* monoclinic Bi<sub>4</sub>Pd<sub>2</sub>Ba<sub>3</sub> (C2/m): r2SCAN+rVV10 interband ε2 (3 eV) 10, interband ε2 (5 eV) 7.3
* tetragonal Sn<sub>3</sub>MgBa (I4mm): DFT-r2SCAN interband ε2 (0.5 eV) 25, interband ε2 (0.75 eV) 25, interband ε2 (1 eV) 14, interband ε2 (1.25 eV) 12, interband ε2 (1.5 eV) 17, interband ε2 (2 eV) 17
* tetragonal ScBaAs (P4/nmm): r2SCAN+rVV10 interband ε2 (3 eV) 5.7, interband ε2 (5 eV) 7.4
* hexagonal GaNb<sub>4</sub>GeC<sub>2</sub> (P-6m2): DFT-r2SCAN interband ε2 (0.5 eV) 37, interband ε2 (0.75 eV) 49, interband ε2 (1 eV) 45, interband ε2 (1.25 eV) 31, interband ε2 (1.5 eV) 21, interband ε2 (2 eV) 18
* orthorhombic WSc<sub>2</sub>BiO<sub>8</sub> (Cmmm): DFT-r2SCAN interband ε2 (3 eV) 2.2, interband ε2 (5 eV) 4.7
* rhombohedral GaRh<sub>2</sub>Sr (R-3m): DFT-r2SCAN interband ε2 (3 eV) 7.6, interband ε2 (5 eV) 5.5
* orthorhombic Au<sub>5</sub>PdCa<sub>6</sub> (Cmmm): DFT-r2SCAN interband ε2 (3 eV) 5.5, interband ε2 (5 eV) 5.9
* hexagonal Al<sub>3</sub>Ni<sub>2</sub>Ca (P6/mmm): DFT-r2SCAN interband ε2 (0.5 eV) 82, interband ε2 (0.75 eV) 44, interband ε2 (1 eV) 19, interband ε2 (1.25 eV) 10, interband ε2 (1.5 eV) 8.4, interband ε2 (2 eV) 13
* orthorhombic Al<sub>8</sub>RhCo<sub>2</sub> (Immm): DFT-r2SCAN interband ε2 (0.5 eV) 47, interband ε2 (0.75 eV) 57, interband ε2 (1 eV) 25, interband ε2 (1.25 eV) 17, interband ε2 (1.5 eV) 17, interband ε2 (2 eV) 17
* orthorhombic GaPt<sub>3</sub>BaSi (Cmcm): DFT-r2SCAN interband ε2 (3 eV) 14, interband ε2 (5 eV) 5.4
* rhombohedral Zr<sub>2</sub>HfYN<sub>4</sub> (R3m): DFT-r2SCAN interband ε2 (3 eV) 0.89, interband ε2 (5 eV) 4.1
* tetragonal SnGa<sub>2</sub>Pt<sub>9</sub> (P4/mmm): DFT-r2SCAN interband ε2 (3 eV) 17, interband ε2 (5 eV) 7.9
* tetragonal Zn<sub>5</sub>CuPt<sub>4</sub> (P4/mmm): DFT-r2SCAN interband ε2 (3 eV) 8.7, interband ε2 (5 eV) 7.2
* tetragonal Ir<sub>4</sub>Sr<sub>2</sub>Ge<sub>3</sub>As (P-4m2): DFT-r2SCAN interband ε2 (0.5 eV) 71, interband ε2 (0.75 eV) 34, interband ε2 (1 eV) 32, interband ε2 (1.25 eV) 28, interband ε2 (1.5 eV) 29, interband ε2 (2 eV) 15
* orthorhombic ZnRuSc (Imma): DFT-r2SCAN interband ε2 (3 eV) 15, interband ε2 (5 eV) 6.9
* orthorhombic Mo<sub>5</sub>Ti (Cmmm): DFT-r2SCAN interband ε2 (0.5 eV) 69, interband ε2 (0.75 eV) 47, interband ε2 (1 eV) 39, interband ε2 (1.25 eV) 39, interband ε2 (1.5 eV) 32, interband ε2 (2 eV) 29
* tetragonal CuRh<sub>5</sub>Mg<sub>2</sub>Si<sub>2</sub> (P4/mbm): DFT-r2SCAN interband ε2 (3 eV) 11, interband ε2 (5 eV) 6.8
* Mg2Ni2AuZn5 (P4/mbm): DFT-r2SCAN interband ε2 (0.5 eV) 85, interband ε2 (0.75 eV) 69, interband ε2 (1 eV) 42, interband ε2 (1.25 eV) 32, interband ε2 (1.5 eV) 24, interband ε2 (2 eV) 15
* monoclinic InHF (C2/m): r2SCAN+rVV10 interband ε2 (0.5 eV) 4.9, interband ε2 (0.75 eV) 12, interband ε2 (1 eV) 13, interband ε2 (1.25 eV) 8.5, interband ε2 (1.5 eV) 6.1, interband ε2 (2 eV) 4.1
* tetragonal Cu<sub>4</sub>Zr (I4/m): DFT-r2SCAN interband ε2 (3 eV) 13, interband ε2 (5 eV) 11
* cubic FeMoVNb (F-43m): DFT-r2SCAN interband ε2 (0.5 eV) 57, interband ε2 (0.75 eV) 66, interband ε2 (1 eV) 58, interband ε2 (1.25 eV) 46, interband ε2 (1.5 eV) 38, interband ε2 (2 eV) 30
* Sc2Cu (Cmcm): DFT-r2SCAN interband ε2 (0.5 eV) 72, interband ε2 (0.75 eV) 38, interband ε2 (1 eV) 32, interband ε2 (1.25 eV) 21, interband ε2 (1.5 eV) 15, interband ε2 (2 eV) 13
* Ca8NiCu2 (C2/m): r2SCAN+rVV10 interband ε2 (0.5 eV) 88, interband ε2 (0.75 eV) 50, interband ε2 (1 eV) 28, interband ε2 (1.25 eV) 18, interband ε2 (1.5 eV) 11, interband ε2 (2 eV) 6.4
* monoclinic Ga<sub>2</sub>Mg<sub>3</sub>Sr (C2/m): DFT-r2SCAN interband ε2 (3 eV) 13, interband ε2 (5 eV) 2.9
* rhombohedral PtV<sub>2</sub>C (R-3m): DFT-r2SCAN interband ε2 (0.5 eV) 63, interband ε2 (0.75 eV) 45, interband ε2 (1 eV) 43, interband ε2 (1.25 eV) 37, interband ε2 (1.5 eV) 29, interband ε2 (2 eV) 28
* trigonal W<sub>2</sub>TiSe<sub>2</sub>S<sub>4</sub> (P3m1): r2SCAN+rVV10 interband ε2 (0.5 eV) 8.6, interband ε2 (0.75 eV) 8.3, interband ε2 (1 eV) 3.3, interband ε2 (1.25 eV) 3.0, interband ε2 (1.5 eV) 3.8, interband ε2 (2 eV) 3.7
* orthorhombic Al<sub>2</sub>Ca<sub>3</sub>Ge<sub>2</sub> (Immm): DFT-r2SCAN interband ε2 (0.5 eV) 1.5, interband ε2 (0.75 eV) 6.3, interband ε2 (1 eV) 10, interband ε2 (1.25 eV) 11, interband ε2 (1.5 eV) 8.4, interband ε2 (2 eV) 16
* hexagonal Al<sub>3</sub>CuIr<sub>2</sub>Hf<sub>3</sub> (P-62m): DFT-r2SCAN interband ε2 (0.5 eV) 8.0, interband ε2 (0.75 eV) 23, interband ε2 (1 eV) 36, interband ε2 (1.25 eV) 42, interband ε2 (1.5 eV) 35, interband ε2 (2 eV) 24
* Zr5Ga (Cmmm): DFT-r2SCAN interband ε2 (0.5 eV) 81, interband ε2 (0.75 eV) 63, interband ε2 (1 eV) 53, interband ε2 (1.25 eV) 43, interband ε2 (1.5 eV) 34, interband ε2 (2 eV) 23
* orthorhombic TcLi<sub>3</sub>H<sub>6</sub> (Pnnm): DFT-r2SCAN interband ε2 (3 eV) 4.5, interband ε2 (5 eV) 3.5
* monoclinic Al<sub>4</sub>AgLa (C2/m): DFT-r2SCAN interband ε2 (0.5 eV) 97, interband ε2 (0.75 eV) 64, interband ε2 (1 eV) 50, interband ε2 (1.25 eV) 45, interband ε2 (1.5 eV) 38, interband ε2 (2 eV) 29
* tetragonal Sn<sub>4</sub>Au<sub>3</sub>RhLa<sub>2</sub> (P-4m2): DFT-r2SCAN interband ε2 (3 eV) 12, interband ε2 (5 eV) 7.6